| formula | space group | case | functional | result |
|---|---|---|---|---|
| MgZnO2(11-20) surface | No. 166 | d_slab = 4.5 Å | DFT-PBEsol | electron affinity χ 4.02 eV |
| Ta5NbN6 | Pm | V substituting for Ta (site 1 of 5), 1 in 10 | DFT-r2SCAN | a-axis lattice constant 5.184 Å; b-axis length 2.901 Å; c-axis lattice parameter 8.977 Å; doped-site bond distance d_avg, averaged over the 3 nearest neighbours 1.958 Å; relative change in volume per atom -1.178 % |